With r²SCAN, we obtain for hydrogen at an interstitial site in TiFeCo₂ in P4/mmm a binding energy of a single interstitial H atom of 0.02 eV, a partial atomic volume of a single added H atom of 2.5 Å3, a change in the cell's net magnetic moment due to a single hydrogen interstitial of 0.83 Bohr magnetons and a total moment difference M_tot(host) − M_tot(host + one H atom) of -0.83 Bohr magnetons.
With r²SCAN, we obtain for interstitial H in Th10Pt8Sn5 in I4/mcm a binding energy of a single interstitial H atom of 0.91 eV, a partial atomic volume of a single added H atom of -0.1 Å3 and a change in the cell's net magnetic moment due to a single hydrogen interstitial of 0.00 Bohr magnetons.
With r²SCAN, we obtain for hydrogen at an interstitial site in Lu₂NiSb₂ in P-4m2 a binding energy of a single interstitial H atom of -0.39 eV, a partial atomic volume of a single added H atom of 0.3 Å3 and a change in the cell's net magnetic moment due to a single hydrogen interstitial of 0.00 Bohr magnetons.
With r²SCAN, we obtain for hydrogen at an interstitial site in BeGeP₂ in I-42d a binding energy of a single interstitial H atom of -1.69 eV, a partial atomic volume of a single added H atom of 3.6 Å3 and a change in the cell's net magnetic moment due to a single hydrogen interstitial of 0.00 Bohr magnetons.
Calculations on hydrogen at an interstitial site in PdAu₁₇Al₃₆ in P4/mmm with r²SCAN yield a binding energy of a single interstitial H atom of -0.65 eV, a partial atomic volume of a single added H atom of 2.4 Å3 and a change in the cell's net magnetic moment due to a single hydrogen interstitial of 0.00 Bohr magnetons.
Calculations on hydrogen at an interstitial site in TaCoSi in F-43m with r²SCAN yield a binding energy of a single interstitial H atom of -1.38 eV, a partial atomic volume of a single added H atom of 2.3 Å3 and a change in the cell's net magnetic moment due to a single hydrogen interstitial of 0.00 Bohr magnetons.
With r²SCAN, we obtain for hydrogen at an interstitial site in LiMnPd₂ in Fm-3m a binding energy of a single interstitial H atom of -0.13 eV, a partial atomic volume of a single added H atom of 3.4 Å3, a change in the cell's net magnetic moment due to a single hydrogen interstitial of 0.23 Bohr magnetons and a total moment difference M_tot(host) − M_tot(host + one H atom) of -0.23 Bohr magnetons.
Calculations on hydrogen at an interstitial site in Ta₂NbB₆ in P6/mmm with GGA-PBEsol yield a binding energy of a single interstitial H atom of -2.26 eV, a partial atomic volume of a single added H atom of 2.8 Å3 and a change in the cell's net magnetic moment due to a single hydrogen interstitial of 0.00 Bohr magnetons.
Calculations on hydrogen at an interstitial site in TiWC₂ in R3m with r²SCAN yield a binding energy of a single interstitial H atom of -1.33 eV and a partial atomic volume of a single added H atom of 2.1 Å3.
With GGA-PBEsol, we obtain for interstitial H in La4Os12Ir3As49 in R-3 a binding energy of a single interstitial H atom of -0.89 eV, a partial atomic volume of a single added H atom of 4.6 Å3 and a change in the cell's net magnetic moment due to a single hydrogen interstitial of 0.00 Bohr magnetons.
With r²SCAN+rVV10, we obtain for hydrogen at an interstitial site in NaAlTe₂ in I4/mcm a binding energy of a single interstitial H atom of -1.49 eV, a partial atomic volume of a single added H atom of 46.5 Å3 and a change in the cell's net magnetic moment due to a single hydrogen interstitial of 1 Bohr magnetons.
Calculations on hydrogen at an interstitial site in CoNi₃P₈ in R-3 with r²SCAN (remark: in a cell of 12 atoms) yield a binding energy of a single interstitial H atom of -0.44 eV and a partial atomic volume of a single added H atom of 2.8 Å3.